Calculated properties

TbMgNi (space group Cmcm) by r2SCAN meta-GGA -> Tb 5d partial density of states at the Fermi level per eV per Tb atom 0.81, Ni 3d partial density of states at the Fermi level per eV per Ni atom 0.47
Mg2Ag3Ga (space group Cmmm) by r2SCAN meta-GGA -> Ag 4d partial density of states at the Fermi level per eV per Ag atom 0.033, Ga 4s partial density of states at the Fermi level per eV per Ga atom 0.083, Ga 4p partial density of states at the Fermi level per eV per Ga atom 0.44
Cr3Ni2Rh3 (space group Immm) by r2SCAN meta-GGA -> Cr 3d partial density of states at the Fermi level per eV per Cr atom 0.95, Ni 3d partial density of states at the Fermi level per eV per Ni atom 0.83, Rh 4d partial density of states at the Fermi level per eV per Rh atom 0.68
La10Ga3Sb3 (space group P-62m) by r2SCAN meta-GGA -> La 5d partial density of states at the Fermi level per eV per La atom 0.96, La 4f partial density of states at the Fermi level per eV per La atom 0.087, Ga 4s partial density of states at the Fermi level per eV per Ga atom 0.014, Ga 4p partial density of states at the Fermi level per eV per Ga atom 0.66, Sb 5s partial density of states at the Fermi level per eV per Sb atom 0.014, Sb 5p partial density of states at the Fermi level per eV per Sb atom 0.10
Ca3Mg9Zn2 (space group Immm) by r2SCAN meta-GGA -> Ca 3d partial density of states at the Fermi level per eV per Ca atom 0.86, Zn 3d partial density of states at the Fermi level per eV per Zn atom 0.004
La3Ir2Si2 (space group Cmcm) by r2SCAN meta-GGA -> La 5d partial density of states at the Fermi level per eV per La atom 0.66, La 4f partial density of states at the Fermi level per eV per La atom 0.084, Ir 5d partial density of states at the Fermi level per eV per Ir atom 0.41, Si 3p partial density of states at the Fermi level per eV per Si atom 0.34
Ba2IrS (space group P21/m) by r²SCAN+rVV10 -> Ba 5d partial density of states at the Fermi level per eV per Ba atom 0.14, Ir 5d partial density of states at the Fermi level per eV per Ir atom 0.39, S 3p partial density of states at the Fermi level per eV per S atom 0.029
Y2ScIn (space group P21/m) by r2SCAN meta-GGA -> Y 4d partial density of states at the Fermi level per eV per Y atom 0.67, Sc 3d partial density of states at the Fermi level per eV per Sc atom 0.76, In 5s partial density of states at the Fermi level per eV per In atom 0.012, In 5p partial density of states at the Fermi level per eV per In atom 0.25